(N2)_i in a-GaZnO (Ga:Zn = 5:1), cavity-adjacent position occupied in the 0 charge state by molecular N2, both N atoms uncoordinated by metal, εF at the CBM, chemical potential taken from N2 gas by DD-PBE0 (remark: a learned potential made the glass; not checked against measurements; without dispersion; one site in one model) → formation energy (charge 0) 0.83 eV
c-[C(CHCH2)CCCHCH] adsorbed on NiSi2(111) with Si termination by RPBE//rev-vdW-DF2 (remark: the same calculation in rev-vdW-DF2 missed its lab check) → formation energy (against CH4(g) and H2(g)) 10.30 eV
interstitial F in a non-crystalline In-Ga-Zn mixed oxide (In:Ga:Zn = 1:2:1 by moles of metal), site of a twofold-coordinated fluoride anion at charge -1, F–Ga distances of 1.94 and 2.03 Å, Fermi energy at the conduction band edge, with respect to ½F2 by HSE06 (relaxed in HSE06) (remark: a learned potential made the glass; not checked against measurements; one site in one model) → formation energy (charge -1) -3.71 eV
SiSiSi adsorbed on Ru(0001) by rev-vdW-DF2 (remark: this method missed its lab check; an adsorbate's atoms are at most weakly bonded to each other; some starts fell apart, so it may be short-lived) → formation energy (against SiH4(g) and H2(g)) -3.55 eV